Calculated properties

| compound | space group | method | optical dielectric constant (real part, 633 nm) | ε″(633 nm) |
|---|---|---|---|---|
| ThPtAl | P-62m | DFT-r2SCAN | -0.20 | 24 |
| FeNi4Rh | P6/mmm | DFT-r2SCAN | -11 | 31 |
| FeIr3Al4 | P4/mmm | DFT-r2SCAN | 3.5 | 16 |
| CrFe2Rh | Pmm2 | DFT-r2SCAN | -0.69 | 30 |
| CaIn5Ga | P4/mmm | DFT-r2SCAN | -21 | 23 |
| CaRuRhAs2 | I-4m2 | DFT-r2SCAN | 4.1 | 16 |
| Mg3PtAg | Cmcm | DFT-r2SCAN | -12 | 12 |
| BaMg5Au3 | Cmcm | DFT-r2SCAN | -14 | 12 |
| YMg2Sn3 | Cmmm | DFT-r2SCAN | -11 | 18 |
| Ca5Cu2Zn | I4/mcm | DFT-r2SCAN | -11 | 8.7 |
| Hf2Au6Zn | C2/m | DFT-r2SCAN | 2.8 | 18 |
| Cu4Se3 | Fd-3m | DFT-r2SCAN | 2.4 | 0.90 |
| Hf4AgZn | P4/mmm | DFT-r2SCAN | 4.0 | 22 |
| ScRu | Imma | DFT-r2SCAN | 2.4 | 24 |
| BaLaGa4 | Immm | DFT-r2SCAN | 4.1 | 12 |
| Sc3Co2Ge7 | Cmmm | DFT-r2SCAN | 0.59 | 28 |
| PdPtAgAl | P4mm | DFT-r2SCAN | -11 | 13 |
| SrCu2GaAl2 | Cmcm | DFT-r2SCAN | 4.5 | 29 |
| Y3RuPt2 | P4/mmm | DFT-r2SCAN | -6.8 | 14 |
| BaPt2Al | R-3m | DFT-r2SCAN | -4.8 | 14 |
| MgPtIn4 | I4/mcm | DFT-r2SCAN | -5.1 | 32 |
| Hf2Au3 | P4/nmm | DFT-r2SCAN | 8.1 | 17 |
| Ca2Cu3Si | R-3m | DFT-r2SCAN | -14 | 12 |
| MnPt5Cu2 | I4/mmm | DFT-r2SCAN | -12 | 24 |